First-principles data

crystal & symmetry & method & largest lasting magnetic moment of any d shell in the paramagnetic regime [Bohr magnetons] & maximum equal-time d-shell moment [Bohr magnetons] & quasiparticle mass enhancement 1/Z \\
\hline
WNbC & P-3m1 & PBEsol+DMFT & 0.025 & 1.684 & 1.040 \\